crystal, symmetry, system, functional, remark, result
gaseous AlMe(iPr), -, name: isopropyl(methyl)aluminium, ωB97M-V//ωB97X-D3(BJ), -, Al 3p weight in the hole orbital created by vertical ionization 42 %; Al 3s weight in the hole orbital created by vertical ionization 26 %; C 2p weight in the hole orbital created by vertical ionization 17 %; H 1s weight in the hole orbital created by vertical ionization 5 %; share of the vertical-ionization hole orbital not accounted for by the isolated atoms' occupied shells 7 %; hole-orbital RMS radius (vertical ionisation) 1.9 Å
"SrO-terminated tetragonal SrTiO₃(001), hydroxylated with 3.3 two-Sr-bridging OH and 3.3 lattice OH per nm², with SiH₄ adsorbed", -, "undissociated, 0.83 molecules/nm²", r2SCAN+rVV10, "the real surface's reconstruction is left out; the surface is metastable, as it has a lower form", "min. d(H–Sr), adsorbate H to surface Sr 2.53 Å; min. d(Si–O), adsorbate Si to surface O 1.80 Å; largest change in Si-H bond length on adsorption 0.119 Å"
CHNH₂* dissociation to CHNH* + H* on the IrAl(110) surface exposing both Al and Ir, -, -, harmonic transition-state theory on optB88-vdW//rev-vdW-DF2, the same calculation in rev-vdW-DF2 missed its lab check on barriers, "log10(kf/s⁻¹) at 200 °C 4.3; log10(kf/s⁻¹) at 300 °C 5.7; log10(kf/s⁻¹) at 400 °C 6.8; log10(k_rev/s⁻¹) at 300 °C, per site at unit coverages 3.2"
monoclinic HfO₂, -, "C interstitial (Cᵢ), charge +1, spin 1/2, about C1 symmetry, nucleus: Hf with 7 O at 2.07 to 2.22 Å and 1 C at 2.39 Å, 2.39 Å from the atom with the most spin", r2SCAN on HSE06 geometries, the isotropic part lacks core polarization, isotropic component of the ¹⁷⁷Hf hyperfine tensor -26.0 MHz; ¹⁷⁷Hf dipolar HFC A_dip (A∥ = A_iso + 2A_dip) 3.64 MHz
gaseous SiMe2(SMe), -, name: (methanethiolato)dimethylsilicon, ωB97M-V//ωB97X-D3(BJ), -, Si(3p) character of the attached electron's orbital at the anion's equilibrium geometry 60 %; Si(3s) character of the attached electron's orbital at the anion's equilibrium geometry 20 %; C(2p) character of the attached electron's orbital at the anion's equilibrium geometry 7 %; H(1s) character of the attached electron's orbital at the anion's equilibrium geometry 6 %; r.m.s. radius of the attached electron's orbital in the geometry-optimised anion 1.9 Å
"bismuth-doped Hf₀.₅Zr₀.₅O₂ in the polar Pca2_1 phase, Bi on 18.8% of cation sites with compensating V_O on 4.69% of O sites", -, "fully relaxed, one Hf₁₃Zr₁₃Bi₆O₆₁ special quasirandom structure (SQS), single-domain, x_1 along the long axis and x_3 along P, with P referenced to fluorite", r2SCAN+rVV10, not checked against measurements, "clamped-film piezoelectric coefficient d33,f along c -0.23 pm/V"
intermediate in the aqueous cleavage of the Si-Br bond of SiH2(SiH3)-Br (a cluster model of silicon after a halogen's etch) by acid hydrolysis with H3O⁺, -, "3 further explicit waters, etchant at 1 mol/L, associative path; at this point: adduct", ωB97M-V/SMD//B3LYP-D4, -, Wiberg bond index of the Si–Br bond to the leaving group 0.47; q_IAO(central Si) 0.64 e; partial charge on the leaving bromine from intrinsic atomic orbital analysis -0.56 e; bond order (Wiberg) of the new Si–O linkage 0.36
AlHCl* dissociation to AlCl* + H* on the Al₃Sc(111) surface exposing both Al and Sc, -, -, rev-vdW-DF2, this method missed its lab check, "intrinsic activation energy of the surface step, from the adsorbed reactant 0.42 eV"
H-covered Si(001)-2×1, -, "reaction GeH3(g) + H* → GeH4(g) (abstraction by a radical) at a surface Si atom, 2.36 nm² cell", r2SCAN+rVV10, -, "outward dipole change Δμ per cell (TS − initial surface) -0.01 e Å; transition-state Hirshfeld charge of the reacting silicon atom 0.06 e; transition-state Hirshfeld charge of the reacting hydrogen atom -0.08 e; transition-state Hirshfeld charge of the reacting germanium atom 0.21 e; reaction-induced change in the cell's outward surface dipole, with any gaseous byproduct removed, relative to the surface before the step -0.01 e Å"
initially bare bixbyite-type Y₂O₃(111) after O → 2 Cl exchange at 6.2 O sites per nm², -, 1.94 nm² slab cell, r2SCAN+rVV10, "a rebuilt layer, which a real surface needn't reach; from a provisional projection", "mean ICOHP per Cl-Y bond, added Cl with 3 Y neighbors -2.51 eV; mean Cl-Y bond order (ICOBI) for added Cl bonded to 3 Y 0.36"
surface reaction CH₃C(C)CHC(ads) + O(ads) → CH₂C(C)CHC(ads) + OH(ads) on Ru(0001), -, -, harmonic transition-state theory on rev-vdW-DF2, this method missed its lab check on barriers, "log10(kf/s⁻¹) at 200 °C, per site at unit coverages -2.0; log10(kf/s⁻¹) at 300 °C, per site at unit coverages 0.5; log10(kf/s⁻¹) at 400 °C, per site at unit coverages 2.3; log10(k_rev/s⁻¹) at 300 °C, per site at unit coverages 6.0"
intermetallic Ni₅Al₃, Cmmm, "Ni monovacancy (VNi), Ni at 4h, with b > a", LAK + defect scattering theory, not checked against measurements, "average residual resistivity per at.% over crystal directions, dilute limit 19.8 μΩ cm per at.%"
"hydroxylated monoclinic ZrO2(-111), with 4.5 bridging OH per nm²", -, "reaction O-H* + Hf(NMe2)4 → O-Hf(NMe2)3* + HNMe2 (Hf(NMe2)4 = tetrakis(dimethylamido)hafnium) at a full inhibitor layer of (dimethylamino)trimethylsilane (bound by SiMe3(NMe2) + H* → SiC3H9* + C2H7N; 3.0 per nm²), less one molecule per cell,, 1.33 nm² cell", r2SCAN+rVV10, -, interatomic distance between the reacting hydrogen and nitrogen atoms at the transition state 1.34 Å; interatomic distance between the reacting hafnium and oxygen atoms at the transition state 2.21 Å; interatomic distance between the reacting oxygen and hydrogen atoms at the transition state 1.21 Å; interatomic distance between the reacting hafnium and nitrogen atoms at the transition state 2.18 Å
indium gallium zinc oxide InGaZnO₄, P2/m, "N–Li defect pair (NO–LiZn), Ga and Zn ordered in rows, charge +1, spin 1/2, on the O site with 2 Ga and 2 Zn at a mean 2.03 Å, about C1 symmetry, nucleus: Ga with 3 O at 1.82 to 1.84 Å and 1 N at 1.90 Å, 1.9 Å from the atom with the most spin", HSE06 hybrid DFT, this charge is never the stable one, CQ(⁶⁹Ga) 12.9 MHz; electric field gradient asymmetry parameter 0.68; local spin population from Voronoi analysis 0.001 electrons; s-orbital spin population in the atom's PAW sphere -0.003 electrons; PAW-sphere p spin population of the atom -0.003 electrons; integrated d spin density inside the atomic PAW sphere 0.005 electrons
"H-adsorbed RhAl(110) surface in the CsCl structure, 1 H atom per cell", -, surface unit cell of area 100 Å², r2SCAN + Boltzmann transport, this method missed its lab check on pure metals; a wider cell would probably scatter more, "fraction of drift momentum lost in surface scattering, 1 - p (0 if specular) 0.111; surface-scattering contribution to the resistivity–thickness product per surface, thick-film limit, averaged over current directions 3.14 μΩ cm nm; excess resistivity × film thickness per surface, thick-film limit, for current flow along [001] 2.08 μΩ cm nm; excess resistivity × film thickness per surface, thick-film limit, for current flow along [11̄0] 4.26 μΩ cm nm; diffuse scattering cross section per defect 0.9 Å²; Δ(ρd) at 1 defect/nm², relative to the clean surface 0.24 μΩ cm nm"
gaseous imidazole, -, "C atom (bonded to H and 2 N), molecule in isolation", HSE06 ΔSCF on r2SCAN+rVV10 geometries, -, "C 1s binding energy (referenced to the vacuum level, calibrated to one measured line) 292.00 eV; XPS chemical shift of C 1s vs. C bonded to 4 H in CH₄(g) 1.16 eV"